LDA on r2SCAN+rVV10 geometries run on free-standing (001) slab of antipolar orthorhombic (Pbca) HfO2 with 6 cation layers, planes indexed using lattice constants 10.0, 5.2, 5.0 Å, after adsorption of 2 HF on each face of the 52 Å² cell (remark: not checked against measurements) finished: surface energy (mean of both faces, relative to the crystal and free HF at 0 K) = 0.4 J/m2, energy relative to the bulk monoclinic (P21/c) phase and free HF at 0 K = 138.3 meV per cation, energy of the crystal that it was cut from relative to the bulk monoclinic (P21/c) phase = 28.9 meV per cation, energy change from the bare film (per HF taken up, negative if favorable) = -2.613 eV
r2SCAN+rVV10 run on free-standing (-111) slab of monoclinic (P21/c) ZrO2 with 5 cation layers, 4 O replaced by 2 F apiece on each surface per 44 Å² cell (remark: not checked against measurements) finished: surface energy (mean of both faces, relative to the crystal and free HF and H2O at 0 K) = -1.1 J/m2, energy relative to the bulk monoclinic (P21/c) phase and free HF and H2O at 0 K = -315.6 meV per cation, energy change from the bare film (per O replaced by 2 F, taking up HF and giving off H2O, negative if favorable) = -1.733 eV, magnitude of the difference between its faces' vacuum levels = 0.00 eV, change in ionisation energy from the bare film (from the bulk band edge, mean of both faces) = 2.60 eV